Calculated properties

At the r2SCAN+rVV10 level, Mn3CoRbO8 (Cm, no. 8) shows a net spin moment of 0.00 μB/atom.